When YPtAg2 in I4/mmm is calculated with WC, the density of states within about 0.4 eV of the Fermi energy is 0.299 states/eV per atom. We ran LAK on NaSbSeS in P2/m and found that its average electron effective mass is 0.26 m_e. When RhPt4 in R-3m is calculated with r²SCAN, the unit-cell parameter a is 2.767 Å, the c-axis length is 33.92 Å, the crystallographic density Dx is 19.57 g/cm^3, the nearest-neighbor distance averaged over all atoms is 2.734 Å and the smallest interatomic separation is 2.712 Å. We ran GGA-PBEsol on Ca_Zn× in Ca3Cu2Zn2P4 in P-3m1 (44-atom host supercell) and found that its calculated ε(lowest unoccupied) − ε(highest occupied) is 0.000 eV. When PtAg3 in C2/m is calculated with HSE (remark: doubtful: it includes the strain energy of another functional's geometry), the formation energy from the elements is -0.02 eV/atom. When MgSnO3 in Cmcm is calculated with vdW-DF2, the calculated E_gap is 1.44 eV. Experimentally, MgSnO3 (phase not stated) has an optical gap of 3.38 eV (film, direct allowed, spray-deposited from 1:1 Mg:Sn solution, annealed at 500 C, Tauc plot). When V_C× (site 2 of 3) in SnSi5C6 in P-4m2 (48-atom host supercell) is calculated with HSE (remark: doubtful), the calculated widest gap in the density of states around EF is 1.324 eV and the net spin magnetisation per cell is 0.000 μ_B. When Ti2CoGa3 in P6_3/mmc is calculated with r²SCAN, the magnetic moment is 0.45 μB per atom. When B2 ZrCo in Pm-3m is calculated with PBEsol+SOC (remark: not the ground state), the density of states within about 0.2 eV of the Fermi energy is 1.182 states/eV per atom, the maximum atom-resolved spin moment is 0.747 μ_B and the largest absolute orbital contribution to an atom's magnetic moment is 0.043 μ_B. We ran r²SCAN on V_Sn× in CsKZnSn in Ama2 (vs. pure elements, 32 atoms/cell) and found that its formation enthalpy is 2.15 eV. When Na_i× in Cs2NaVI6 in P-3m1 (vs. pure elements, 30 atoms/cell) is calculated with r²SCAN (remark: doubtful: the cells may be in different spin or electronic states, so their differences needn't come from the stated change), the formation enthalpy is -2.23 eV. We ran r²SCAN on CsSrBiBr6 (11-20) in P312 (7.6 Å thick film) and found that its valence band maximum below the vacuum level is 6.61 eV. We ran GGA-PBEsol on Tl2SnFCl5 in I4mm and found that its mean atomic volume is 25.7 A^3/atom. When a neutral Zr vacancy (next to 12 Zr) in YZr11 in P6/mmm (36-atom cell) is calculated with OFR2, the density of states within about 0.4 eV of the Fermi energy is 1.276 states/eV per atom. When Cr_V in CaV2O6 in C2/m (16.7% Cr doping) is calculated with r²SCAN, the unit-cell parameter a is 10.18 Å, the unit cell dimension b is 3.652 Å, the c-axis length is 7.063 Å, the ⟨d⟩ from the doped site to its 5 NNs is 1.796 Å and the relative change in volume per atom is 0.002 %. We ran HSE on K3RbCl8F4 in I4/mmm (remark: doubtful) and found that its direction-averaged hole mass mh (harmonic mean) is 2.365 m_e. When As_S (next to 1 Mo and 2 Nb) in a sheet of NbMoS2Se2 (on 1 of 12 sublattice sites) is calculated with r²SCAN, the density of states within about 0.4 eV of the Fermi energy is 0.488 states/eV per atom. When Fe_Co× in TiFeCoGa in F-43m (32-atom host supercell) is calculated with r²SCAN, the average displacement of first-nearest-neighbor atoms away from the defect site is -0.014 Å and the maximum change in position of a host atom is 0.021 Å. When U2Pt2In (100) in P4/mbm (7.7 Å thick film) is calculated with PBEsol+D3(BJ)-ATM (remark: not the ground state), the density of states within about 0.2 eV of the Fermi energy is 2.554 states/eV per atom, the near-EF spin polarization is 69.32 % and the maximum atom-resolved spin moment is 2.216 μ_B. When TaNbPdS6 in Cm is calculated with rVV10, the B0 is 47 GPa. We ran r²SCAN on ZnPb3Si2 in Pn-3m and found that its calculated E_gap is 0.00 eV. When Bi_Se (site 1 of 4) in W2CrSe4Te2 in P3m1 (on 1 of 16 sublattice sites) is calculated with rVV10 (remark: doubtful: the moment doesn't fit the electron count, so bands are partly filled on this k-mesh), the net spin magnetisation per cell is 0.640 μ_B and the maximum atom-resolved spin moment is 1.687 μ_B. We ran MACE-MPA-0 (machine-learned potential) on a neutral Ni vacancy (site 2 of 3) in CoNi7 in P-6m2 (24-atom cell, Ni-rich) and found that its formation enthalpy is 1.51 eV. We ran HSE on PdPtGe (10-10) in P6_3mc (10.6 Å thick film) and found that its density of states within about 0.2 eV of the Fermi energy is 0.362 states/eV per atom.